Simulation summary

Crystal & Symmetry & Theory & Hole mass (harmonic mean over directions) [m_e] \\
\hline
InGaTe5 & I-4 & r²SCAN & 0.491 \\